Calculated properties

Within PBEsol, tetragonal ScNiO$_3$ in No. 99 is found to have a density of states within about 0.2 eV of the Fermi level of 0.294 states/eV per atom.